Calculated properties

With DFT-HSE06, we obtain for B replacing Ge or Si at the interface between Ge and the Si(111) substrate (sheet concentration of 1.95×10¹⁴ atoms/cm²) an energy on the substitutional site in the interior of Si relative to the main interface site of 0.55 eV, a relative energy when substituting for Ge in the first Ge atomic layer (main interface site = 0) of 0.00 eV, a site energy when replacing a host atom in the second germanium atomic layer, with the main interface site taken as zero of 0.03 eV and an energy on the substitutional site in the interior of Ge relative to the main interface site of -0.12 eV. With DFT-HSE06, we obtain for C substituting for Ge at the NiGe(212)/Ge(001) interface (sheet concentration of 1.55×10¹⁴ atoms/cm²) (remark: another sort of site lies lower; the contact is strongly strained; this method puts another site lower; a lone dopant may differ; an idealized interface; the same calculation in r2SCAN failed its lab check) an energy on the substitutional site in the interior of Ge relative to the main interface site of 0.12 eV, a solute energy relative to the main interface site (Ge site, third atomic layer on the Ge side) of -0.18 eV, a ΔE (substituting for Ge in NiGe atomic layer 2, relative to the main interface site) of 0.00 eV and an energy for Ge-site substitution in the NiGe interior with respect to the main interfacial site of 0.94 eV. Calculations on Sn in place of Ge or Si at the interface of Si0.75Ge0.25 on Si(110) (1.19×10¹⁴ per cm²) with DFT-HSE06 (remark: the alloy is an ordered stand-in) yield an energy on the substitutional site in the interior of Si relative to the main interface site of 0.02 eV, a site energy when replacing a host atom in the second silicon atomic layer, with the main interface site taken as zero of 0.01 eV, a relative energy when substituting for Si in the first Si atomic layer (main interface site = 0) of 0.00 eV and an energy for Si-site substitution in the Si<sub>0.75</sub>Ge<sub>0.25</sub> interior with respect to the main interfacial site of 0.02 eV. Calculations on antimony occupying the germanium site at the interface of GeO<sub>2</sub> grown on (111)-oriented germanium (sheet concentration of 1.79×10¹⁴ atoms/cm²) with DFT-r2SCAN (remark: another sort of site lies lower; energies inside the oxide are probably several eV too high; an idealized interface; this method failed its lab check) yield an energy on the substitutional site in the interior of Ge relative to the main interface site of 0.10 eV, an energy for Ge-site substitution in the sixth atomic plane of Ge with respect to the main interfacial site of 0.09 eV, a solute energy relative to the main interface site (Ge site, third atomic layer on the Ge side) of 0.00 eV, a site energy when replacing a host atom in the second germanium atomic layer, with the main interface site taken as zero of 0.14 eV, a relative energy when substituting for Ge in the first Ge atomic layer (main interface site = 0) of 0.19 eV and a relative total energy with the impurity replacing an interfacial O atom, main interface site as zero of -0.29 eV. Calculations on C_Si at the C49-TiSi<sub>2</sub>(131)/Si(111) interface (sheet concentration of 1.3×10¹⁴ atoms/cm²) with DFT-HSE06 (remark: another sort of site lies lower; an idealized interface; the same calculation in r2SCAN failed its lab check) yield an energy on the substitutional site in the interior of Si relative to the main interface site of 0.61 eV, a solute energy relative to the main interface site (Si site, third atomic layer on the Si side) of 0.28 eV, a site energy when replacing a host atom in the second silicon atomic layer, with the main interface site taken as zero of 0.00 eV, a relative energy when substituting for Si in the first Si atomic layer (main interface site = 0) of 0.20 eV, a ΔE (main interface site → interfacial interstitial site) of -0.23 eV and an impurity energy on the silicon sublattice deep inside C49-TiSi<sub>2</sub>, measured from the main interface site of 1.31 eV. With DFT-HSE06, we obtain for Au(001) contact on GaAs(001) with Ga replaced by Sn at the interface (sheet concentration of 1.56×10¹⁴ atoms/cm²) (remark: a lone dopant may differ; an idealized interface; the same calculation in r2SCAN failed its lab check on Si and Ge) an energy for Ga-site substitution in the GaAs interior with respect to the main interfacial site of 1.36 eV, a site energy for Ga-site substitution in the third atomic plane of GaAs (referenced to the main interfacial site) of 0.51 eV and a relative energy when substituting for Ga in the first GaAs atomic layer (main interface site = 0) of 0.00 eV. With DFT-r2SCAN, we obtain for Pd in place of Ti at the interface of TiSi(101) on Si(001) (1.69×10¹⁴ per cm²) (remark: another sort of site lies lower; a lone dopant may differ; an idealized interface; this method failed its lab check) an energy for Ti-site substitution in the TiSi interior with respect to the main interfacial site of 0.05 eV. Calculations on Sb substituting for As or P at the In<sub>0.5</sub>Ga<sub>0.5</sub>P/GaAs(001) interface (sheet concentration of 1.56×10¹⁴ atoms/cm²) with DFT-HSE06 yield an energy for As-site substitution in the GaAs interior with respect to the main interfacial site of 0.00 eV, a site energy for As-site substitution in the third atomic plane of GaAs (referenced to the main interfacial site) of 0.00 eV, a relative energy when substituting for As in the first GaAs atomic layer (main interface site = 0) of 0.05 eV and an energy for P-site substitution in the In<sub>0.5</sub>Ga<sub>0.5</sub>P interior with respect to the main interfacial site of 0.13 eV. With DFT-HSE06, we obtain for Zn substituting for Al or In at the In<sub>0.5</sub>Al<sub>0.5</sub>As/InP(001) interface (sheet concentration of 1.43×10¹⁴ atoms/cm²) an energy for In-site substitution in the InP interior with respect to the main interfacial site of 0.14 eV, a relative energy when substituting for In in the first InP atomic layer (main interface site = 0) of 0.04 eV, a ΔE (substituting for Al in In<sub>0.5</sub>Al<sub>0.5</sub>As atomic layer 2, relative to the main interface site) of 0.00 eV and an energy for Al-site substitution in the In<sub>0.5</sub>Al<sub>0.5</sub>As interior with respect to the main interfacial site of 0.01 eV. With DFT-HSE06, we obtain for B substituting for Ge at the NiGe(212)/Ge(001) interface (sheet concentration of 1.55×10¹⁴ atoms/cm²) (remark: the contact is strongly strained; this method puts another site lower; an idealized interface; the same calculation in r2SCAN failed its lab check) an energy on the substitutional site in the interior of Ge relative to the main interface site of 0.22 eV, a solute energy relative to the main interface site (Ge site, third atomic layer on the Ge side) of -0.14 eV, a site energy when replacing a host atom in the second germanium atomic layer, with the main interface site taken as zero of -0.17 eV, a ΔE (substituting for Ge in NiGe atomic layer 2, relative to the main interface site) of 0.00 eV and an energy for Ge-site substitution in the NiGe interior with respect to the main interfacial site of 0.62 eV. Calculations on As substituting for Si at the TiSi(101)/Si(001) interface (sheet concentration of 1.69×10¹⁴ atoms/cm²) with DFT-r2SCAN (remark: a nearly equal site gives another shift; an idealized interface; this method failed its lab check) yield a ΔE (substituting for Si in TiSi atomic layer 2, relative to the main interface site) of 0.20 eV and an energy for Si-site substitution in the TiSi interior with respect to the main interfacial site of 0.36 eV. With DFT-HSE06, we obtain for Pd(001) contact on GaAs(001) with As replaced by P at the interface (sheet concentration of 1.56×10¹⁴ atoms/cm²) (remark: an idealized interface; the same calculation in r2SCAN failed its lab check on Si and Ge) an energy for As-site substitution in the GaAs interior with respect to the main interfacial site of 0.03 eV, an energy with respect to the main interfacial site when substituting for arsenic in the fourth atomic layer of GaAs of 0.04 eV and a ΔE (substituting for As in GaAs atomic layer 2, relative to the main interface site) of 0.00 eV. Calculations on interstitial Na at the SiO<sub>2</sub>/Si(111) interface, abrupt model (sheet concentration of 1.95×10¹⁴ atoms/cm²) with DFT-HSE06 (remark: energies inside the insulator are largely the cost of charging the slab; a lone dopant may differ; an idealized interface; this method failed its lab check) yield an energy difference, interstitial in the Si interior minus principal interface site of 2.38 eV, a relative total energy with the impurity replacing an interfacial O atom, main interface site as zero of 0.05 eV and a ΔE (main interface site → interfacial interstitial site) of 0.00 eV. With DFT-HSE06, we obtain for Si substituting for Al or Ga at the Al<sub>0.25</sub>Ga<sub>0.75</sub>As/GaAs(001) interface (sheet concentration of 1.56×10¹⁴ atoms/cm²) an energy for Ga-site substitution in the GaAs interior with respect to the main interfacial site of 0.00 eV, a site energy for Ga-site substitution in the third atomic plane of GaAs (referenced to the main interfacial site) of 0.00 eV, a relative energy when substituting for Ga in the first GaAs atomic layer (main interface site = 0) of 0.00 eV and an energy for Ga-site substitution in the Al<sub>0.25</sub>Ga<sub>0.75</sub>As interior with respect to the main interfacial site of 0.00 eV. With DFT-r2SCAN, we obtain for Bi in place of Ge or Si at the interface of Si0.5Ge0.5 on Si(110) (1.19×10¹⁴ per cm²) (remark: the alloy is an ordered stand-in) a ΔE (substituting for Ge in Si<sub>0.5</sub>Ge<sub>0.5</sub> atomic layer 2, relative to the main interface site) of 0.01 eV, an energy for Si-site substitution in the Si<sub>0.5</sub>Ge<sub>0.5</sub> interior with respect to the main interfacial site of 0.05 eV and an energy for Ge-site substitution in the Si<sub>0.5</sub>Ge<sub>0.5</sub> interior with respect to the main interfacial site of 0.02 eV. With DFT-r2SCAN, we obtain for As substituting for Si at the NiSi(101)/Si(111) interface (sheet concentration of 1.95×10¹⁴ atoms/cm²) (remark: a lone dopant may differ; an idealized interface; this method failed its lab check) an energy on the substitutional site in the interior of Si relative to the main interface site of 0.99 eV, an energy for Si-site substitution in the sixth atomic plane of Si with respect to the main interfacial site of 0.94 eV, a solute energy relative to the main interface site (Si site, third atomic layer on the Si side) of 0.80 eV, a relative energy when substituting for Si in the first Si atomic layer (main interface site = 0) of 0.59 eV, a relative energy when substituting for Si in the first NiSi atomic layer (main interface site = 0) of 0.00 eV and an energy for Si-site substitution in the NiSi interior with respect to the main interfacial site of 1.16 eV. With DFT-r2SCAN, we obtain for Al substituting for Ga or In at the In<sub>0.5</sub>Ga<sub>0.5</sub>P/GaAs(001) interface (sheet concentration of 1.56×10¹⁴ atoms/cm²) an energy for Ga-site substitution in the GaAs interior with respect to the main interfacial site of 0.10 eV, an E(Ga site, 8th atomic layer of GaAs) − E(main interface site) of 0.10 eV, an energy with respect to the main interfacial site when substituting for gallium in the fourth atomic layer of GaAs of 0.10 eV, a ΔE (substituting for Ga in GaAs atomic layer 2, relative to the main interface site) of 0.08 eV, a relative energy when substituting for In in the first In<sub>0.5</sub>Ga<sub>0.5</sub>P atomic layer (main interface site = 0) of 0.03 eV and a relative energy when substituting for Ga in the first In<sub>0.5</sub>Ga<sub>0.5</sub>P atomic layer (main interface site = 0) of 0.00 eV. Calculations on Sb_Si at the C49-TiSi<sub>2</sub>(131)/Si(111) interface (sheet concentration of 1.3×10¹⁴ atoms/cm²) with DFT-r2SCAN (remark: an idealized interface; this method failed its lab check) yield an energy on the substitutional site in the interior of Si relative to the main interface site of 1.19 eV, an energy for Si-site substitution in the sixth atomic plane of Si with respect to the main interfacial site of 0.95 eV, a solute energy relative to the main interface site (Si site, third atomic layer on the Si side) of 0.31 eV, a site energy when replacing a host atom in the second silicon atomic layer, with the main interface site taken as zero of 0.28 eV, a relative energy when substituting for Si in the first Si atomic layer (main interface site = 0) of 0.00 eV and an impurity energy on the silicon sublattice deep inside C49-TiSi<sub>2</sub>, measured from the main interface site of 1.75 eV. With DFT-HSE06, we obtain for Te_Si substitutional defect at the Si(001)-SiO<sub>2</sub> interface, graded-interface model (sheet concentration of 1.69×10¹⁴ atoms/cm²) (remark: another sort of site lies lower; energies inside the oxide are probably several eV too high; a lone dopant may differ; an idealized interface; this method failed its lab check) an energy on the substitutional site in the interior of Si relative to the main interface site of 0.88 eV, a relative energy when substituting for Si in the first Si atomic layer (main interface site = 0) of 0.00 eV, a relative total energy with the impurity replacing an interfacial O atom, main interface site as zero of -0.45 eV and an energy for Si-site substitution in the SiO<sub>2</sub> interior with respect to the main interfacial site of 6.24 eV. Calculations on Si<sub>0.5</sub>Ge<sub>0.5</sub> on Ge(001) with a substitutional Tl impurity (Ge or Si site) at the interface (sheet concentration of 1.55×10¹⁴ atoms/cm²) with DFT-r2SCAN (remark: the alloy is an ordered stand-in) yield an energy on the substitutional site in the interior of Ge relative to the main interface site of -0.02 eV, an energy for Ge-site substitution in the sixth atomic plane of Ge with respect to the main interfacial site of -0.01 eV, a solute energy relative to the main interface site (Ge site, third atomic layer on the Ge side) of 0.00 eV, a site energy when replacing a host atom in the second germanium atomic layer, with the main interface site taken as zero of 0.01 eV, a relative energy when substituting for Ge in the first Ge atomic layer (main interface site = 0) of 0.07 eV and a relative energy when substituting for Ge in the first Si<sub>0.5</sub>Ge<sub>0.5</sub> atomic layer (main interface site = 0) of 0.12 eV. Calculations on La-for-Si substitution at the rough interface of SiO<sub>2</sub> with (001)-oriented Si (sheet concentration of 1.69×10¹⁴ atoms/cm²) with DFT-r2SCAN (remark: energies inside the insulator are largely the cost of charging the slab; a lone dopant may differ; an idealized interface; this method failed its lab check) yield an energy on the substitutional site in the interior of Si relative to the main interface site of 2.84 eV, an energy for Si-site substitution in the sixth atomic plane of Si with respect to the main interfacial site of 2.84 eV, a solute energy relative to the main interface site (Si site, third atomic layer on the Si side) of 2.45 eV, a relative total energy with the impurity replacing an interfacial Si atom, main interface site as zero of 0.60 eV, a relative energy when substituting for Si in the first Si atomic layer (main interface site = 0) of 0.00 eV and an energy for Si-site substitution in the SiO<sub>2</sub> interior with respect to the main interfacial site of 3.80 eV. Calculations on Ga on the shared Ge/Si sublattice at the interface of CoSi<sub>2</sub>(001) with Si<sub>0.5</sub>Ge<sub>0.5</sub>(001) (sheet concentration of 1.62×10¹⁴ atoms/cm²) with DFT-r2SCAN (remark: another sort of site lies lower; the contact is strongly strained; an idealized interface; this method failed its lab check) yield a relative energy when substituting for Ge in the first Si<sub>0.5</sub>Ge<sub>0.5</sub> atomic layer (main interface site = 0) of 0.26 eV, a ΔE (substituting for Si in CoSi<sub>2</sub> atomic layer 2, relative to the main interface site) of 0.00 eV, an energy for Co-site substitution in the CoSi<sub>2</sub> interior with respect to the main interfacial site of 0.37 eV and an energy for Si-site substitution in the CoSi<sub>2</sub> interior with respect to the main interfacial site of 0.60 eV. Calculations on Se in place of Ge or Si at the interface of Si0.5Ge0.5 on Si(001) (1.69×10¹⁴ per cm²) with DFT-r2SCAN (remark: the alloy is an ordered stand-in) yield an energy on the substitutional site in the interior of Si relative to the main interface site of 0.01 eV, an energy for Si-site substitution in the sixth atomic plane of Si with respect to the main interfacial site of 0.01 eV, a solute energy relative to the main interface site (Si site, third atomic layer on the Si side) of 0.02 eV, a relative energy when substituting for Si in the first Si atomic layer (main interface site = 0) of 0.01 eV, a relative energy when substituting for Ge in the first Si<sub>0.5</sub>Ge<sub>0.5</sub> atomic layer (main interface site = 0) of 0.03 eV and a ΔE (substituting for Ge in Si<sub>0.5</sub>Ge<sub>0.5</sub> atomic layer 2, relative to the main interface site) of 0.00 eV. Calculations on S in place of As or P at the interface of In0.5Ga0.5P on GaAs(001) (1.56×10¹⁴ per cm²) with DFT-HSE06 yield an energy for As-site substitution in the GaAs interior with respect to the main interfacial site of 0.18 eV, a relative energy when substituting for As in the first GaAs atomic layer (main interface site = 0) of 0.08 eV, a ΔE (substituting for P in In<sub>0.5</sub>Ga<sub>0.5</sub>P atomic layer 2, relative to the main interface site) of 0.00 eV and an energy for P-site substitution in the In<sub>0.5</sub>Ga<sub>0.5</sub>P interior with respect to the main interfacial site of -0.01 eV. With DFT-HSE06, we obtain for Sn substituting for Ga or In at the In<sub>0.25</sub>Ga<sub>0.75</sub>As/GaAs(001) interface (sheet concentration of 1.56×10¹⁴ atoms/cm²) an energy for Ga-site substitution in the GaAs interior with respect to the main interfacial site of 0.07 eV, a site energy for Ga-site substitution in the third atomic plane of GaAs (referenced to the main interfacial site) of 0.00 eV, a ΔE (substituting for Ga in In<sub>0.25</sub>Ga<sub>0.75</sub>As atomic layer 2, relative to the main interface site) of 0.00 eV and an energy for Ga-site substitution in the In<sub>0.25</sub>Ga<sub>0.75</sub>As interior with respect to the main interfacial site of -0.06 eV. Calculations on Se-for-Si substitution at the rough interface of SiO<sub>2</sub> with (001)-oriented Si (sheet concentration of 1.69×10¹⁴ atoms/cm²) with DFT-r2SCAN (remark: another sort of site lies lower; energies inside the oxide are probably several eV too high; a lone dopant may differ; an idealized interface; this method failed its lab check) yield an energy for O-site substitution in the SiO<sub>2</sub> interior with respect to the main interfacial site of -0.92 eV and an energy for Si-site substitution in the SiO<sub>2</sub> interior with respect to the main interfacial site of 8.00 eV. Calculations on Al substituting for Si at the NiSi(101)/Si(111) interface (sheet concentration of 1.95×10¹⁴ atoms/cm²) with DFT-HSE06 (remark: an idealized interface; the same calculation in r2SCAN failed its lab check) yield an energy on the substitutional site in the interior of Si relative to the main interface site of 1.72 eV, a solute energy relative to the main interface site (Si site, third atomic layer on the Si side) of 1.39 eV, a relative energy when substituting for Si in the first NiSi atomic layer (main interface site = 0) of 0.14 eV, a site energy for Si-site substitution in the third atomic plane of NiSi (referenced to the main interfacial site) of 0.00 eV and an energy for Si-site substitution in the NiSi interior with respect to the main interfacial site of 0.29 eV. With DFT-r2SCAN, we obtain for B in place of Si at the interface of Mo(110) on 4H-SiC(0001) (1.22×10¹⁴ per cm²) (remark: a lone dopant may differ; an idealized interface; this method failed its lab check on Si and Ge) an E(X_Si, interior of 4H-SiC) − E(X, main interface site) of 1.28 eV, an E(Si site, 5th atomic layer of 4H-SiC) − E(main interface site) of 0.94 eV, a relative energy of the substitutional impurity on the Si site in the third atomic layer of 4H-SiC, referenced to the main interface site of 0.31 eV and an energy of the impurity substituting for Si in the first atomic layer of 4H-SiC, relative to the main interface site of 0.00 eV. Calculations on Ti<sub>3</sub>SiC<sub>2</sub>(0001)/4H-SiC(0001) contact with N replacing C at the interface (sheet concentration of 3.05×10¹⁴ atoms/cm²) with DFT-r2SCAN (remark: an idealized interface; this method failed its lab check on Si and Ge) yield an E(X_C, interior of 4H-SiC) − E(X, main interface site) of 2.07 eV, a ΔE(X_C, layer 6 of 4H-SiC), referenced to the main interface site of 1.88 eV, a ΔE(X_C, 4th atomic layer of 4H-SiC) vs. main interface site of 1.63 eV, a ΔE(X_C, layer 2 of 4H-SiC), referenced to the main interface site of 1.20 eV, a ΔE (substituting for C in Ti<sub>3</sub>SiC<sub>2</sub> atomic layer 2, relative to the main interface site) of 0.00 eV and an energy for C-site substitution in the Ti<sub>3</sub>SiC<sub>2</sub> interior with respect to the main interfacial site of 0.06 eV. With DFT-HSE06, we obtain for aluminum occupying the germanium site at the interface of GaAs grown on (001)-oriented germanium (sheet concentration of 1.55×10¹⁴ atoms/cm²) an energy on the substitutional site in the interior of Ge relative to the main interface site of 0.72 eV and a relative energy when substituting for Ge in the first Ge atomic layer (main interface site = 0) of 0.00 eV. Calculations on In in place of Ga at the interface of Au(001) on GaAs(001) (1.56×10¹⁴ per cm²) with DFT-HSE06 (remark: an idealized interface; the same calculation in r2SCAN failed its lab check on Si and Ge) yield an energy for Ga-site substitution in the GaAs interior with respect to the main interfacial site of 0.31 eV, a site energy for Ga-site substitution in the third atomic plane of GaAs (referenced to the main interfacial site) of 0.28 eV and a relative energy when substituting for Ga in the first GaAs atomic layer (main interface site = 0) of 0.00 eV. With DFT-HSE06, we obtain for H interstitial at the Pt(311)/GaN(10-10) interface (sheet concentration of 2.02×10¹⁴ atoms/cm²) (remark: the contact is strongly strained; a lone dopant may differ; an idealized interface; the same calculation in r2SCAN failed its lab check on Si and Ge) a ΔE (main interface site → interstitial site in bulk GaN) of 3.44 eV, a ΔE (main interface site → interfacial interstitial site) of 0.00 eV and an energy difference, interstitial in the Pt interior minus principal interface site of 1.65 eV.